Ga5As3Se3 [Pmm2] was studied in DFT-r2SCAN, where its enthalpy of formation equals -0.56 eV/atom.